With DFT (PBEsol), we obtain for Ag_4 on TiN(111) with the next N plane completely substituted by NH groups (unreacted with the surface) (remark: the same calculation in r2SCAN+rVV10 missed its lab check; a larger cell may hold a lower, longer shape; an idealized termination) an energy of the heaped or upright form less the flat-lying form of -0.37 eV.
Calculations on Sn_4 on low-temperature (α) cristobalite SiO$_{2}$(101), 4.9 F·nm⁻² (unreacted with the surface) with DFT (PBEsol) (remark: the same calculation in r2SCAN+rVV10 missed its lab check; the flat form isn't level) yield an energy of the heaped or upright form less the flat-lying form of -0.03 eV.